{"formula": "cubic SiC (silicon carbide)", "sg": "F-43m, No. 216", "case": "In dopant on the Si sublattice at the C-core Lomer dislocation (pure edge), Burgers vector 1/2⟨110⟩, line along ⟨110⟩, glide plane (001), core structure: 5/7 ring, one defect per 12.3 Å of line", "xc": "HSE06 on r²SCAN geometries", "remark": "the same calculation in r2SCAN missed its lab check in Si; the crystal between the cell's cores is strongly sheared", "binding energy to the dislocation (positive if they attract, charge -1) [eV]": 2.59}